## orthorhombic cuprous oxide [Imma]
r2SCAN results
E_form: -0.37 eV/atom
measured: Cu2O (Pn-3m): formation enthalpy = -169 kJ/mol (298 K)